First-principles data

Within optB86b-vdW on r²SCAN geometries, vacancy-mediated migration of Na in molybdenum phosphide (MoP) [P-6m2, #187] (Mo sublattice, paired with V_Mo, rich limits at the elemental references or the onset of spontaneous vacancy formation, other compounds not considered) (remark: the same calculation in r2SCAN missed its lab check; a structure wasn't relaxed in its final electronic state; diffusion in real samples may be far faster) is found to have a Q with thermal equilibrium vacancies (Mo-rich limit) of 5.92 eV and a Q with thermal equilibrium vacancies (P-rich limit) of 4.55 eV. Vacancy-mediated migration of Fe in ruthenium monosilicide (RuSi) [Pm-3m, #221] (Si sublattice, paired with V_Si, rich limits at the elemental references or the onset of spontaneous vacancy formation, other compounds not considered) was studied in optB86b-vdW on r²SCAN geometries (remark: the same calculation in r2SCAN missed its lab check; diffusion in real samples may be far faster), where its Q with thermal equilibrium vacancies (Ru-rich limit) equals 2.92 eV and its Q with thermal equilibrium vacancies (Si-rich limit) equals 3.52 eV. Vacancy-mediated migration of Pt in tungsten carbide (WC) [P-6m2, #187] (C sublattice, paired with V_C, rich limits at the elemental references or the onset of spontaneous vacancy formation, other compounds not considered) was studied in optB86b-vdW on r²SCAN geometries (remark: the same calculation in r2SCAN missed its lab check; an upper bound; diffusion in real samples may be far faster), where its Q with thermal equilibrium vacancies (W-rich limit) equals 4.97 eV and its Q with thermal equilibrium vacancies (C-rich limit) equals 5.46 eV. Vacancy-mediated migration of K in Al3 Ru2 [I4/mmm, #139] (Ru sublattice, paired with V_Ru, rich limits at the elemental references or the onset of spontaneous vacancy formation, other compounds not considered) was studied in RPBE on r²SCAN geometries (remark: the same calculation in r2SCAN missed its lab check; may not be converged with the cell's size; diffusion in real samples may be far faster), where its Q with thermal equilibrium vacancies (Ru-rich limit) equals 4.39 eV and its Q with thermal equilibrium vacancies (Al-rich limit) equals 2.70 eV. Vacancy-mediated migration of K in niobium (Nb) [Im-3m, #229] (substitutional on the Nb site, paired with V_Nb) was studied in PBEsol on r²SCAN geometries (remark: the same calculation in r2SCAN missed its lab check on differences between solutes), where its diffusion activation energy at the equilibrium vacancy concentration equals 2.76 eV and its activation energy of diffusion at a fixed vacancy concentration equals -0.10 eV. Within PBEsol on r²SCAN geometries, vacancy-mediated migration of Sn in N2 Ta1 Ti1 [I41/amd, #141] (ordered compound, not a random alloy, X_N–V_N pair (X = migrating atom)) (remark: the same calculation in r2SCAN missed its lab check; diffusion in real samples may be far faster) is found to have an Ea for diffusion, equilibrium cv, vs. N2 of 3.95 eV. Vacancy-mediated migration of Pd in N3 Nb4 [I4/mmm, #139] (Nb sublattice, paired with V_Nb, rich limits at the elemental references or the onset of spontaneous vacancy formation, other compounds not considered) was studied in r2SCAN meta-GGA (remark: this method missed its lab check; diffusion in real samples may be far faster), where its Q with thermal equilibrium vacancies (Nb-rich limit) equals 4.88 eV and its Q with thermal equilibrium vacancies (N-rich limit) equals 3.25 eV. Within PBEsol on r²SCAN geometries, vacancy-mediated migration of Be in molybdenum disilicide (MoSi2) [I4/mmm, #139] (Si sublattice, paired with V_Si, rich limits at the elemental references or the onset of spontaneous vacancy formation, other compounds not considered) (remark: the same calculation in r2SCAN missed its lab check; may not be converged with the cell's size; diffusion in real samples may be far faster) is found to have a Q with thermal equilibrium vacancies (Mo-rich limit) of 2.71 eV and a Q with thermal equilibrium vacancies (Si-rich limit) of 3.62 eV. Vacancy-mediated migration of W in Al3 Ni2 [P-3m1, #164] (Al sublattice, paired with V_Al, rich limits at the elemental references or the onset of spontaneous vacancy formation, other compounds not considered) was studied in PBEsol on r²SCAN geometries (remark: the same calculation in r2SCAN missed its lab check; diffusion in real samples may be far faster), where its Q with thermal equilibrium vacancies (Ni-rich limit) equals 2.97 eV and its Q with thermal equilibrium vacancies (Al-rich limit) equals 4.01 eV. Within RPBE on r²SCAN geometries, Ir migration by the vacancy mechanism in Ti3SiC2 [P63/mmc] (on Si's site, paired with a vacancy of Si) (remark: the same calculation in r2SCAN missed its lab check; diffusion in real samples may be far faster) is found to have a Q with thermal equilibrium vacancies (relative to bulk Si) of 2.60 eV. Within r2SCAN meta-GGA, vacancy-mediated migration of Re in niobium nitride (NbN) [P-6m2, #187] (Nb sublattice, paired with V_Nb, rich limits at the elemental references or the onset of spontaneous vacancy formation, other compounds not considered) (remark: this method missed its lab check; diffusion in real samples may be far faster) is found to have a Q with thermal equilibrium vacancies (Nb-rich limit) of 6.69 eV and a Q with thermal equilibrium vacancies (N-rich limit) of 4.04 eV. Within optB86b-vdW on r²SCAN geometries, vacancy-mediated migration of Hf in tantalum carbide (TaC) [Fm-3m, #225] (Ta sublattice, paired with V_Ta, rich limits at the elemental references or the onset of spontaneous vacancy formation, other compounds not considered) (remark: the same calculation in r2SCAN missed its lab check; diffusion in real samples may be far faster) is found to have a Q with thermal equilibrium vacancies (Ta-rich limit) of 8.65 eV and a Q with thermal equilibrium vacancies (C-rich limit) of 8.05 eV. Vacancy-mediated migration of W in Al1 Os1 [Pm-3m, #221] (Al sublattice, paired with V_Al, rich limits at the elemental references or the onset of spontaneous vacancy formation, other compounds not considered) was studied in r2SCAN meta-GGA (remark: this method missed its lab check; diffusion in real samples may be far faster), where its Q with thermal equilibrium vacancies (Os-rich limit) equals 7.94 eV and its Q with thermal equilibrium vacancies (Al-rich limit) equals 8.82 eV. Within r2SCAN meta-GGA, vacancy-mediated migration of Ca in zirconium (Zr) [P63/mmc, #194] (substitutional on the Zr site, paired with V_Zr) (remark: this method missed its lab check on differences between solutes) is found to have a diffusion activation energy at the equilibrium vacancy concentration of 2.85 eV and an activation energy of diffusion at a fixed vacancy concentration of 0.56 eV. Vacancy-mediated migration of Sc in iridium oxide (IrO2) [P42/mnm, #136] (Ir sublattice, paired with V_Ir, rich limits at the elemental references or the onset of spontaneous vacancy formation, other compounds not considered) was studied in RPBE on r²SCAN geometries (remark: the same calculation in r2SCAN missed its lab check; diffusion in real samples may be far faster), where its Q with thermal equilibrium vacancies (Ir-rich limit) equals 6.20 eV and its Q with thermal equilibrium vacancies (O-rich limit) equals 4.38 eV. Within PBEsol on r²SCAN geometries, vacancy-mediated migration of In in ditungsten carbide (W2C) [P-31m, #162] (W sublattice, paired with V_W, rich limits at the elemental references or the onset of spontaneous vacancy formation, other compounds not considered) (remark: the same calculation in r2SCAN missed its lab check; diffusion in real samples may be far faster) is found to have a Q with thermal equilibrium vacancies (W-rich limit) of 4.75 eV and a Q with thermal equilibrium vacancies (C-rich limit) of 4.64 eV. Within r2SCAN meta-GGA, vacancy-mediated migration of Os in Al1 C1 Ta2 [P63/mmc, #194] (substitutional on the Al site, paired with V_Al) (remark: this method missed its lab check; diffusion in real samples may be far faster) is found to have a Q with thermal equilibrium vacancies (relative to bulk Al) of 4.06 eV. Within optB86b-vdW on r²SCAN geometries, Fe migration by the vacancy mechanism in ZrN [Fm-3m] (on N's site, paired with a vacancy of N, rich limits set by the pure elements or spontaneous vacancies, ignoring other compounds) (remark: the same calculation in r2SCAN missed its lab check; diffusion in real samples may be far faster) is found to have a Q with thermal equilibrium vacancies (Zr-rich limit) of 2.74 eV and a Q with thermal equilibrium vacancies (N-rich limit) of 5.56 eV. Vacancy-mediated migration of La in rhodium silicide (RhSi) [Pnma, #62] (Si sublattice, paired with V_Si, lattice parameters b < a < c, rich limits at the elemental references or the onset of spontaneous vacancy formation, other compounds not considered) was studied in r2SCAN meta-GGA (remark: this method missed its lab check; may not be converged with the cell's size; diffusion in real samples may be far faster), where its Q with thermal equilibrium vacancies (Rh-rich limit) equals 1.45 eV and its Q with thermal equilibrium vacancies (Si-rich limit) equals 3.14 eV. Vacancy-mediated migration of Be in zirconium disilicide (ZrSi2) [Cmcm, #63] (replacing Si, paired with a vacancy on the Si sublattice, axis lengths c < a < b, element-rich limits from the pure elements or spontaneous vacancy formation, ignoring other compounds) was studied in PBEsol on r²SCAN geometries (remark: the same calculation in r2SCAN missed its lab check; diffusion in real samples may be far faster), where its Q with thermal equilibrium vacancies (Zr-rich limit) equals 1.56 eV and its Q with thermal equilibrium vacancies (Si-rich limit) equals 2.70 eV. Sn migration by the vacancy mechanism in Os [P63/mmc] (on Os's site, paired with a vacancy of Os) was studied in RPBE on r²SCAN geometries (remark: the same calculation in r2SCAN missed its lab check on differences between solutes), where its diffusion activation energy at the equilibrium vacancy concentration equals 5.42 eV and its activation energy of diffusion at a fixed vacancy concentration equals 2.35 eV. Within optB86b-vdW on r²SCAN geometries, Os migration by the vacancy mechanism in TiN [Fm-3m] (on Ti's site, paired with a vacancy of Ti, rich limits set by the pure elements or spontaneous vacancies, ignoring other compounds) (remark: the same calculation in r2SCAN missed its lab check; diffusion in real samples may be far faster) is found to have a Q with thermal equilibrium vacancies (Ti-rich limit) of 5.81 eV and a Q with thermal equilibrium vacancies (N-rich limit) of 3.29 eV. Within PBEsol on r²SCAN geometries, vacancy-mediated migration of Cu in gold (Au) [Fm-3m, #225] (substitutional on the Au site, paired with V_Au) (remark: the same calculation in r2SCAN missed its lab check on differences between solutes) is found to have a diffusion activation energy at the equilibrium vacancy concentration of 1.29 eV and an activation energy of diffusion at a fixed vacancy concentration of 0.63 eV. Vacancy-mediated migration of Cd in zirconium carbide (ZrC) [Fm-3m, #225] (C sublattice, paired with V_C, rich limits at the elemental references or the onset of spontaneous vacancy formation, other compounds not considered) was studied in r2SCAN meta-GGA (remark: this method missed its lab check; diffusion in real samples may be far faster), where its Q with thermal equilibrium vacancies (Zr-rich limit) equals 3.27 eV and its Q with thermal equilibrium vacancies (C-rich limit) equals 4.41 eV.